DFT results

W2Ca3N6 (I4/mmm, tetragonal), (001) plane strained biaxially by +1% by DFT-PBEsol -> cell volume per atom 14 Å³/atom
CdBH5 (C2/c), on the lattice of ZnBH5 by hybrid DFT (HSE06) -> calculated band gap Eg 3.7 eV